DFT results

Task: estimate the DFT-r2SCAN result for Cu1 Ga2 P3 Sr2 (space group P-6m2).
Answer: bulk modulus 68 GPa